| formula | symmetry | method | magnetic moment per atom [μB per atom] |
|---|---|---|---|
| Ti6ZrHf2 | P6/mmm | r2SCAN meta-GGA | 0.00 |
| Ga2CaAs2 | R-3m | DFT (PBE) | 0.00 |
| CaCo3C | Pm-3m | r2SCAN meta-GGA | 0.00 |
| MnNaO2 | I41/amd | r2SCAN+U | 0.00 |